compound; symmetry; system; experiment; functional; remark; result
intermetallic Ba4Mg3Cd; Im-3m, no. 229; -; -; LDA; doubtful: it includes the strain energy of another functional's geometry; mixing enthalpy with respect to Pmma BaMg and Pmma BaCd 4.590 meV per atom
Rb2ZrBr3Cl3; Fmm2, no. 42; -; -; r2SCAN; doubtful; me* 1.66 mₑ
intermetallic Sc5Ru4In; P4/mmm, no. 123; (110) facet, 9.1 Å thick film; -; r2SCAN; -; workfunction 4.0 eV
lanthanum iridium platinum silicide LaIrPtSi2; P4/nmm, no. 129; -; -; r2SCAN; -; N(E) within ~0.2 eV of EF 0.299 states/eV per atom
intermetallic Ba2MgAu6Al; -; (11-20) film, about 10 Å thick, orientation given in the ordered crystal's axes, with platinum in place of the outermost gold; -; GAM; -; workfunction 3.5 eV
elpasolite Cs2NaLaCl6; -; Ca(Na), substituted fraction x = 1/4; -; MACE-MPA-0+D3(BJ) (machine-learned potential); -; energy of substitution -1.0 eV
K2Pb2AsSb; P3m1, no. 156; -; -; HSE06; -; calculated band-gap energy 0.6 eV
La2Pd3ZnGe4; C222; In substituting for Ge (site 2 of 3), 1 in 12; -; PBEsol; -; N(E) within ~0.4 eV of EF 0.425 states/eV per atom
Ga4AlAs3Sb2; R3m, no. 160; (11-20) facet, 4.1 Å thick film; -; r2SCAN; -; "⟨dNN⟩ 2.462 Å; film thickness (nucleus to nucleus) 2.994 Å; shortest interatomic distance 2.390 Å"
La2IrGe; -; (100) film, about 11 Å thick (on the ordered crystal's own axes), with Y for the outermost La; -; rVV10; -; workfunction 3.8 eV
lithium iron tungsten oxide LiFeW2O8; C2/c, no. 15; v(O)^0 (site 3 of 4), periodic cell with 48 atoms; -; r2SCAN; not the ground state; "cell spin magnetic moment 18 Bohr magnetons; largest atomic spin magnetic moment 3.865 Bohr magnetons"
rock salt GdP; -; (110) facet, 10.0 Å thick film; -; LDA; -; "N(E) within ~0.2 eV of EF 0.299 states/eV per atom; largest atomic spin magnetic moment 7.185 Bohr magnetons"
NbRu2Al; Fm-3m; Ag substituting for Al, 1 in 8; -; r2SCAN; -; N(E) within ~0.4 eV of EF 0.360 states/eV per atom
intermetallic Ag4InBi; F-43m, no. 216; In(Bi)^0, periodic cell with 24 atoms; -; r2SCAN; -; "avg. 1NN radial relaxation around the defect (+ outward, − inward) -0.020 Å; largest displacement of a host atom 0.024 Å"
BaSr2CaS4; Cmmm; -; -; TPSS; -; calculated band-gap energy 2.4 eV
indium gallium aluminum phosphide InGa3Al2P6; C222, no. 21; Ga(i)^0, 24-atom supercell, referenced to the pure elements; -; SOGGA; doubtful: it includes the strain energy of another functional's geometry; E_form 3.0 eV
Nb2SiC; P63/mmc; -; -; r²SCAN+rVV10; -; N(E) within ~0.4 eV of EF 0.340 states/eV per atom
Pb4SSe2Te; P-1, no. 2; Te(S)^0, 32-atom supercell, referenced to the pure elements; -; PET-OMat-S (machine-learned potential); -; E_form 0.3 eV
zirconium ruthenium germanide Zr2RuGe2; P4/mbm, no. 127; (100) facet, 16.1 Å thick film; -; r²SCAN+D3(BJ); -; N(E) within ~0.2 eV of EF 0.514 states/eV per atom
tungsten chromium boride WCrB2; I41md, no. 109; (110) facet, 4.3 Å thick film; -; PBEsol; -; surface energy 3.1 J/m²
Pd2Cd5In; P3m1; -; -; N12; doubtful: the cell and its end members may not have kept one structure; mixing enthalpy with respect to Cmcm PdIn3 and Cmcm PdCd3 -5.432 meV per atom
intermetallic MnPd2Ga; P4/mmm, no. 123; v(Ga)^0, 32-atom supercell, referenced to the pure elements; -; MACE-MPA-0 (machine-learned potential); -; E_form 1.7 eV
cubic BaF2; -; -; band gap = 10.6 eV; PBEsol; -; "calculated largest gap near EF 6.827 eV; calculated electronic gap between occupied and empty levels 6.827 eV"
Pt4Zn3Ga; Fmmm; -; -; optPBE-vdW; -; N(E) within ~0.4 eV of EF 0.215 states/eV per atom
intermetallic Fe6Co4PtNi; P4mm, no. 99; Ir(Co) (site 1 of 4), 12.5% Ir-doped; -; r2SCAN; -; "N(E) within ~0.4 eV of EF 0.608 states/eV per atom; spin polarization near the Fermi level -58.27 %; cell spin magnetic moment 53.07 Bohr magnetons; largest atomic spin magnetic moment 3.284 Bohr magnetons"
Nb3Mo2Ru; Cmmm; (010) surface, 13.5 Å film; -; HISS; -; calculated band-gap energy 0.0 eV
cobalt indium selenide Co4InSe8; I-4m2, no. 119; P(Se) (3-fold site), substituted fraction x = 1/16; -; LDA; doubtful: it includes the strain energy of another functional's geometry; energy of substitution 0.3 eV
triclinic CuWO4; P-1; Re substituting for Cu, 1 in 4; -; r2SCAN; not the ground state; cell spin magnetic moment 4 Bohr magnetons
palladium silicide Pd2Si; P31m, no. 157; Sc(Pd) (4-fold site), substituted fraction x = 1/18; -; r²SCAN-L; -; N(E) within ~0.4 eV of EF 0.258 states/eV per atom
intermetallic Ti7Ni6; R-3m, no. 166; -; -; SevenNet-l3i5 (machine-learned potential); -; formation energy -0.4 eV/atom
zirconium titanium oxide ZrTiO4; Cm, no. 8; -; -; rigid-ion Morse (force field); -; mixing enthalpy with respect to C2/m TiO2 and C2/m ZrO2 36.16 meV per atom
sodium magnesium zirconium selenide Na2MgZrSe4; P2/m, no. 10; v(Se)^0 (next to 2 Mg, 3 Na and 1 Zr), 32-atom supercell, referenced to the pure elements; -; vdW-DF-C09; doubtful: it includes the strain energy of another functional's geometry; E_form 3.4 eV